Computed values

HSE06-D3(BJ)//r2SCAN+rVV10 predicts that the reaction Si3H8(g) → Si3H7* + H* (dissociative adsorption) at the two atoms of one dimer (bare Si and bare Si) on Si(001) 2x1 (rest of the surface covered with H) (2.36 nm² supercell) (remark: not checked against measurements) has an adsorption energy E_ads of the reactant (negative = exothermic) of -0.89 eV and a ΔE_rxn (separated reactants → product) of -2.87 eV.